First-principles data

TeSO4 [#9], Bi dopant on a Te site by r²SCAN, against HSE06's band edges -> acceptor energy level EA measured from the top of the valence band 1.17 eV, depth of the defect's deepest level from the nearer band edge 1.17 eV
YGG (yttrium gallium garnet) by DFT-r2SCAN -> electronic contribution to the dielectric constant from r2SCAN 3.83 [experimental value: electronic permittivity = 3.72 (garnet)]